First-principles data

the clean p(2×2)-reconstructed Si(100) surface with asymmetric (buckled) dimers after uptake of 16.9 F atoms/nm² (cell area 1.18 nm²) was studied in r2SCAN+rVV10 (remark: a rebuilt layer, which a real surface needn't reach; from a provisional projection), where its mean ICOHP of the intact back bonds to Si before the modification (surface Si bonded to 2 F of the added atoms) equals -5.46 eV and its mean ICOHP of the intact back bonds to Si after the modification (surface Si bonded to 2 F of the added atoms) equals -5.94 eV.